DFT results

## rhombohedral ordered Ga0.5Al0.5F3 (R-3), (11-20) surface, top layer 2 F, then F
r2SCAN meta-GGA results
E − E_VBM of occupied surface states: 2.05 eV
isotropic surface stress f (tensile positive): -0.2 N/m